Simulation summary

[DFT (r2SCAN)] Cu3TiP4O16 (space group Pm): mean Cu Bader volume = 10.1 Å^3, mean Ti Bader volume = 7.3 Å^3, mean P Bader volume = 2.8 Å^3, mean O Bader volume = 15.0 Å^3
[DFT (r2SCAN)] AuPdAgF6 (space group P4_2nm): me* = 1.60 m₀
[r²SCAN+U shifted to the HSE06 gap] CeK3Br6 (space group P2_1/c): refractive index extrapolated to infinite wavelength = 1.59, ion-clamped dielectric constant = 2.54, refractive index at a wavelength of 589 nm = 1.61, long-wavelength birefringence = 0.005, Δn(589 nm) = 0.005, Abbe value = 51
[r²SCAN+rVV10] Ga4Sb3As (space group P-43m): closest Ga–As contact distance = 2.50 Å, closest Ga–Sb contact distance = 2.63 Å